Simulation summary

r2SCAN+rVV10 gives AlN (wurtzite), Mg content 8.33% and Ti content 8.33% of cation sites ((0001) thin film, in-plane biaxial strain 0%, one Al40Mg4Ti4N48 quasirandom supercell, homogeneous ferroelectric switching along the path through the planar h-BN-like configuration) (remark: not checked against measurements) a polarization switching barrier of 318.9 meV per formula unit, an end-point energy difference of the switching path (final minus initial) at fixed dopant arrangement of 5.8 meV per formula unit and a switched charge density along c divided by two (P_s) of 129.0 μC cm⁻².
DFT (r2SCAN) predicts that ZrO2:Ce (Pca2₁, Ce on 9.38% of cation sites) (fully relaxed, one Zr29Ce3O64 SQS, uniform shift-across (SA) switching path through Pbcm, O passing through the cation planes) (remark: not checked against measurements) has a polarization switching barrier of 142.1 meV per formula unit, an end-point energy difference of the switching path (final minus initial) at fixed dopant arrangement of -0.2 meV per formula unit and a switched charge density along c divided by two (P_s) of 71.1 μC cm⁻².
HSE06 on r2SCAN+rVV10 geometries predicts that polar orthorhombic (Pca21) Hf0.5Zr0.5O2 with Bi on 18.8% of the cation sites and compensating vacancies on 4.69% of the O sites (stress-free, one quasi-random Hf13Zr13Bi6O61 cell, uniform polarization reversal with oxygen crossing the cation planes, through Pbcm) (remark: not checked against measurements) has a polarization switching barrier of 146.6 meV per formula unit.
DFT-LDA gives Sc-doped wurtzite GaN with Sc on 50% of cation sites ((0001) thin film, in-plane biaxial strain 0%, one Ga24Sc24N48 quasirandom supercell, homogeneous ferroelectric switching along the path through the planar h-BN-like configuration) (remark: not checked against measurements) a polarization switching barrier of 146.3 meV per formula unit and an end-point energy difference of the switching path (final minus initial) at fixed dopant arrangement of 1.8 meV per formula unit.
DFT (PBEsol) gives B-doped wurtzite AlN with B on 16.7% of cation sites ((0001) film, biaxial strain ε = -2%, one Al40B8N48 quasirandom cell, lowest-lying unconstrained +P to −P path found, 48 f.u.) (remark: not checked against measurements) a polarization switching barrier of 84.6 meV per formula unit.
DFT-LDA gives GaN (wurtzite), Ca content 33.3% and Ta content 16.7% of cation sites (stress-free, one Ga24Ca16Ta8N48 SQS, homogeneous ferroelectric reversal along the path through the layered-hexagonal nonpolar reference) (remark: not checked against measurements) a polarization switching barrier of 91.0 meV per formula unit, an end-point energy difference of the switching path (final minus initial) at fixed dopant arrangement of -6.0 meV per formula unit and a switched charge density along c divided by two (P_s) of 111.2 μC cm⁻².
DFT (PBEsol) predicts that polar orthorhombic (Pca21) HfO2 with uncompensated vacancies on 6.25% of the O sites (stress-free, Hf32O60 cell, uniform polarization reversal with oxygen crossing the cation planes, through Pbcm) (remark: not checked against measurements) has a polarization switching barrier of 112.4 meV per formula unit, an end-point energy difference of the switching path (final minus initial) at fixed dopant arrangement of 0.0 meV per formula unit and a switched charge density along c divided by two (P_s) of 65.1 μC cm⁻².
r2SCAN+rVV10 gives ferroelectric Pca21-phase ZrO2 with uncompensated V_O (1.56% of O sites) (mechanically free, Zr32O63 cell, homogeneous polarization reversal along the pathway through the tetragonal polymorph) (remark: not checked against measurements) a polarization switching barrier of 41.3 meV per formula unit, an end-point energy difference of the switching path (final minus initial) at fixed dopant arrangement of 0.1 meV per formula unit and a switched charge density along c divided by two (P_s) of 54.7 μC cm⁻².
HSE06 on r2SCAN+rVV10 geometries predicts that GaN (wurtzite), Zn content 8.33% and Nb content 4.17% of cation sites (stress-free, one Ga42Zn4Nb2N48 SQS, homogeneous ferroelectric reversal along the path through the layered-hexagonal nonpolar reference) (remark: not checked against measurements) has a polarization switching barrier of 413.3 meV per formula unit.
DFT (r2SCAN) gives B-doped wurtzite GaN with B on 2.08% of cation sites (stress-free, one Ga47BN48 SQS, homogeneous ferroelectric reversal along the path through the layered-hexagonal nonpolar reference) (remark: not checked against measurements) a polarization switching barrier of 483.8 meV per formula unit and an end-point energy difference of the switching path (final minus initial) at fixed dopant arrangement of 0.0 meV per formula unit.
DFT (r2SCAN) gives polar orthorhombic (Pca21) Hf0.5Zr0.5O2 with Gd on 6.25% of the cation sites and compensating vacancies on 1.56% of the O sites ((001) thin film, in-plane biaxial strain -3%, one Hf15Zr15Gd2O63 quasirandom supercell, homogeneous ferroelectric switching with the path passing through the tetragonal polymorph) (remark: not checked against measurements) a polarization switching barrier of 52.7 meV per formula unit, an end-point energy difference of the switching path (final minus initial) at fixed dopant arrangement of 25.9 meV per formula unit and a switched charge density along c divided by two (P_s) of 55.6 μC cm⁻².
DFT-LDA predicts that ZrO2:Ge (Pca2₁, Ge on 6.25% of cation sites) (0% biaxially strained (111) film, disorder represented by a single Zr30Ge2O64 SQS, concerted polarization flip via Pbcm as the oxygens pass between cations from one side of their plane to the other) (remark: not checked against measurements) has a polarization switching barrier of 142.4 meV per formula unit, an end-point energy difference of the switching path (final minus initial) at fixed dopant arrangement of 0.4 meV per formula unit and a switched charge density along c divided by two (P_s) of 75.2 μC cm⁻².
DFT (PBEsol) predicts that GaN (wurtzite), Sr content 8.33% and Ti content 8.33% of cation sites (zero stress, single Ga40Sr4Ti4N48 SQS, lowest-energy unconstrained switching path found, 48 f.u. reversed) (remark: not checked against measurements; may be too low) has a polarization switching barrier of 81.5 meV per formula unit.
HSE06 on r2SCAN+rVV10 geometries predicts that Pca2₁ HfO2 with Al on 6.25% and Nb on 6.25% of the cation sites (fully relaxed at zero stress, one Hf28Al2Nb2O64 special quasirandom structure, uniform switching path that exchanges the polar and spacer layers) (remark: not checked against measurements; may be too low, as this method's own top may lie elsewhere) has a polarization switching barrier of 14.7 meV per formula unit.
r2SCAN+rVV10 predicts that AlN (wurtzite), Zn content 33.3% and V content 16.7% of cation sites (zero stress, single Al24Zn16V8N48 SQS, lowest-energy unconstrained switching path found, 48 f.u. reversed) (remark: not checked against measurements) has a polarization switching barrier of 49.1 meV per formula unit.
HSE06 on r2SCAN+rVV10 geometries predicts that polar orthorhombic (Pca21) HfO2 with Y on 12.5% of the cation sites and F on 6.25% of the anion sites (zero stress, single Hf28Y4O60F4 SQS, lowest-energy unconstrained switching path found, 32 f.u. reversed) (remark: not checked against measurements) has a polarization switching barrier of 65.7 meV per formula unit.
DFT (PBEsol) gives HfO2:Sn (Pca2₁, Sn on 18.8% of cation sites) (fully relaxed, one Hf26Sn6O64 SQS, uniform shift-across (SA) switching path through Pbcm, O passing through the cation planes) (remark: not checked against measurements) a polarization switching barrier of 164.2 meV per formula unit, an end-point energy difference of the switching path (final minus initial) at fixed dopant arrangement of 1.2 meV per formula unit and a switched charge density along c divided by two (P_s) of 73.2 μC cm⁻².
r2SCAN+rVV10 gives polar orthorhombic (Pca21) HfO2 with Ca on 3.12% of the cation sites and compensating vacancies on 1.56% of the O sites (film orientation (111), biaxial strain 0%, one Hf31CaO63 SQS, switching path: uniform, polar ↔ spacer layer swap) (remark: not checked against measurements; another path to the same state is lower) a polarization switching barrier of 91.7 meV per formula unit.
DFT-LDA gives polar orthorhombic (Pca21) ZrO2 with Ni on 3.12% of the cation sites and compensating vacancies on 1.56% of the O sites (fully relaxed at zero stress, one Zr31NiO63 special quasirandom structure, uniform switching path that exchanges the polar and spacer layers) (remark: not checked against measurements) a polarization switching barrier of 46.0 meV per formula unit, an end-point energy difference of the switching path (final minus initial) at fixed dopant arrangement of 25.9 meV per formula unit and a switched charge density along c divided by two (P_s) of 52.1 μC cm⁻².
DFT (PBEsol) predicts that polar orthorhombic (Pca21) Hf0.5Zr0.5O2 with La on 6.25% of the cation sites and compensating vacancies on 1.56% of the O sites ((001) thin film, in-plane biaxial strain -1%, one Hf15Zr15La2O63 quasirandom supercell, homogeneous ferroelectric switching with the path passing through the tetragonal polymorph) (remark: not checked against measurements; the tetragonal structure is distorted) has a polarization switching barrier of 54.2 meV per formula unit, an end-point energy difference of the switching path (final minus initial) at fixed dopant arrangement of 39.5 meV per formula unit and a switched charge density along c divided by two (P_s) of 49.3 μC cm⁻².
r2SCAN+rVV10 predicts that polar orthorhombic (Pca21) HfO2 with Al on 12.5% of the cation sites and compensating vacancies on 3.12% of the O sites, with the dopants filling adjacent cation planes in turn, normal to the polar phase's a axis (stress-free, Hf28Al4O62 cell, lowest unconstrained path found for polarization reversal in 32 formula units) (remark: not checked against measurements) has a polarization switching barrier of 22.2 meV per formula unit.
DFT-LDA gives polar orthorhombic (Pca21) ZrO2 with Y on 6.25% of the cation sites and Ta on 6.25% of the cation sites (stress-free, one quasi-random Zr28Y2Ta2O64 cell, lowest unconstrained path found for polarization reversal in 32 formula units) (remark: not checked against measurements) a polarization switching barrier of 28.5 meV per formula unit.
DFT (PBEsol) gives polar orthorhombic (space group No. 29) Hf0.5Zr0.5O2 co-substituted with Gd (3.12% of cation sites) and Ga (3.12% of cation sites) plus compensating O-site vacancies (1.56% of O sites) (fully relaxed, one Hf15Zr15GdGaO63 SQS, uniform shift-across (SA) switching path through Pbcm, O passing through the cation planes) (remark: not checked against measurements) a polarization switching barrier of 136.0 meV per formula unit, an end-point energy difference of the switching path (final minus initial) at fixed dopant arrangement of 5.4 meV per formula unit and a switched charge density along c divided by two (P_s) of 67.6 μC cm⁻².
r2SCAN+rVV10 predicts that polar orthorhombic (Pca21) Hf0.5Zr0.5O2 with Y on 6.25% of the cation sites and compensating vacancies on 1.56% of the O sites (film orientation (001), biaxial strain -1%, one Hf15Zr15Y2O63 SQS, switching path: uniform, polar ↔ spacer layer swap) (remark: not checked against measurements) has a polarization switching barrier of 51.7 meV per formula unit, an end-point energy difference of the switching path (final minus initial) at fixed dopant arrangement of 20.7 meV per formula unit and a switched charge density along c divided by two (P_s) of 51.5 μC cm⁻².